A neutral Al atom on Ga's site in clean GaAs(001)-c(4×4)β (1.28 nm² cell) was studied in RPBE//r2SCAN+rVV10 (remark: r2SCAN+rVV10 missed its lab check), where its segregation energy from the ninth atomic layer to the third atomic layer (negative if favourable) equals 0.06 eV, its segregation energy from the ninth atomic layer to the fifth atomic layer (negative if favourable) equals 0.00 eV and its segregation energy from the ninth atomic layer to the seventh atomic layer (negative if favourable) equals 0.00 eV.